Calculated properties

compound, space group, system, method, remark, surface formation energy [J/m^2]
Mn-Fe compound Mn₃Fe, "P4/mmm, #123", (211) surface, r²SCAN, -, 2.16
Dy-Mg-In compound Dy₃MgIn, "Cmcm, #63", (001) surface, r²SCAN, -, 1.02
Li5NbO5, C2/m, (110) surface, r²SCAN, -, 0.71
Hf2CuSi4, Cmcm, (171) surface, r2SCAN+rVV10, -, 2.02
Ag2MnSiSe4, Pmn21, (110) surface, r²SCAN, -, 0.24
Ho-Mn-Sn compound HoMn₆Sn₆, "P6/mmm, #191", (10-10) surface, r²SCAN, -, 0.93
9R Li, "R-3m, #166", (0001) surface, r2SCAN+rVV10, -, 0.55
sodium calcium chloride (Na₃Ca₂Cl₇), "Cmc2₁, #36", (100) surface, r²SCAN, -, 0.19
Ta2Co, I4/mcm, "(312) surface, no spin", r²SCAN, -, 2.97
Cu₃Ga₃Te₄Se₂, "C2, #5", (310) surface, r2SCAN+rVV10, -, 0.55
titanium vanadium gallium carbide (TiV₃Ga₂C₂), "P3m1, #156", (10-10) surface, r²SCAN, -, 2.06
Fe-Pt compound Fe₂Pt, "I4/mmm, #139", (110) surface, r²SCAN, -, 2.00
indium tin telluride (InSnTe₂), "R-3m, #166", (11-26) surface, r2SCAN+rVV10, -, 0.39
ordered InSb₀.₅P₀.₅, "I-42d, #122", (211) surface, r²SCAN, -, 0.62
strontium aluminum oxide (SrAl₄O₇), "C2/c, #15", (100) surface, r²SCAN, -, 1.23
Mg-Cu compound MgCu₂, "P6₃/mmc, #194", (10-10) surface, r²SCAN, -, 1.31
NaInCl3, P21, (102) surface, r²SCAN, perhaps lowered by a distortion, 0.19
Ti5Al2CN2, R-3m, (01-12) surface, r²SCAN, -, 1.88
La3Au3Bi4, I-43d, (110) surface, r²SCAN, -, 0.87
PtTeI₂, "P2₁/m, #11", (110) surface, r2SCAN+rVV10, -, 0.25
Sr-Sn-Bi compound Sr₂SnBi₂, "Cmc2₁, #36", (130) surface, r2SCAN+rVV10, -, 0.53
ordered HgSn₀.₅Ge₀.₅As₂, "I-4, #82", (103) surface, r2SCAN+rVV10, -, 0.60
titanium tin telluride (TiSnTe₄), "Cmc2₁, #36", (041) surface, r2SCAN+rVV10, may be polar, 0.29
Ti2CuSi2, C2/m, (001) surface, r²SCAN, -, 1.99